Computed values

1. clean Ta(110), C atom (in C5MoO5; bonded to O and Mo, and to 3 Ta of the surface; one of 3 alike) of the adsorbed product of the step Mo(CO)6 → Mo(CO)5* + CO*, coverage 0.81 × 10¹⁴ cm⁻²: r2SCAN ΔSCF on r2SCAN+rVV10 geometries (remark: not checked against measurements; the product may have lower forms) C 1s core-level shift (work function of the adsorbate-free surface added) with respect to C bound to O and Mo in gaseous molybdenum hexacarbonyl -4.18 eV, initial-state part of the C 1s shift (relative to C bonded to O and Mo in gaseous hexacarbonylmolybdenum, after adding the adsorbate-free surface's work function) -0.73 eV, final-state (screening) part of the C 1s shift (relative to C bonded to O and Mo in gaseous hexacarbonylmolybdenum, after adding the adsorbate-free surface's work function) -3.45 eV
2. amorphous InGaZnO₄ quenched at 270 K/ps, O atom (neighbours In at 2.06 Å (which has 4 O), In at 2.09 Å (6 O), Zn at 2.14 Å (5 O); 3.47 Å from the defect) at an O vacancy with one H 3.0 Å away (charge 0; as H on metal; the missing O was bonded to 1 In, 1 Ga and 1 Zn; the metals nearest to the vacant site are Zn at 1.7 Å, In at 2.1 Å, Ga at 2.5 Å, Zn at 3.2 Å and Zn at 3.5 Å): r²SCAN (remark: a learned potential made the glass; this form is never the stable one in HSE06) s contribution to the local spin moment in the PAW sphere 0.007 electrons, np↑ − np↓ within the atomic PAW sphere 0.118 electrons
3. amorphous In-Ga-Zn oxide (In:Ga:Zn = 2:3:1), O atom (of a hydroxyl; neighbours Ga at 1.86 Å (which has 4 O), In at 2.11 Å (6 O); H at 1.023 Å; 1.02 Å from the defect) at interstitial H (charge +1; as a hydroxyl; nearest metals Ga at 2.3 Å, In at 2.6 Å, In at 2.7 Å, In at 2.9 Å and In at 2.9 Å), 1 eV broadening, energy scale calibrated to ZnO's measured peak: LAK with a full core hole on r2SCAN geometries (remark: not checked against measurements; a learned potential made the glass) σ_peak (O K-edge absorption, 1st of 3 peaks) 0.71 Mb, oxygen K-edge photoabsorption cross section at peak 2 of 3 0.78 Mb, oxygen K-edge X-ray absorption cross section at peak 3 of 3 1.83 Mb
4. 4H-SiC (space group P63mc), C on Si's site next to a vacancy of Si, on the hexagonal site of Si and the quasi-cubic site of Si, net spin 3 μB at charge -1 and 2 μB at charge -2: r²SCAN (remark: the spin is unsure; such values missed their lab check) Franck–Condon relaxation energy in charge state -1 after a vertical transition from charge state -2 0.28 eV, SHR in charge state -1, from the geometry of charge state -2 3.7, effective vibrational energy ħΩ of the charge -1 state along the -1/-2 configuration coordinate 63 meV, Franck–Condon relaxation energy in charge state -2 after a vertical transition from charge state -1 0.27 eV, SHR in charge state -2, from the geometry of charge state -1 3.5, effective vibrational energy ħΩ of the charge -2 state along the -1/-2 configuration coordinate 66 meV